Ta(CH$_{3}$)$_{2}$(NH$_{3}$)Cl$_{2}$* decomposition to Ta(CH$_{3}$)$_{2}$Cl$_{2}$* and NH$_{3}$* over the N-terminated (10$\bar{1}$1) facet of epsilon-TaN was studied in harmonic transition-state theory on RPBE//rev-vdW-DF2 (remark: a stray imaginary mode, so a lower structure may lie near), where its log10 k$_{fwd}$ (s⁻¹) at 200 °C equals 5.4, its log10 k$_{fwd}$ (s⁻¹) at 300 °C equals 6.9, its log10 k$_{fwd}$ (s⁻¹) at 400 °C equals 7.9 and its base-10 logarithm of the per-site reverse rate constant in s⁻¹ at 300 °C and unit coverages equals 1.8.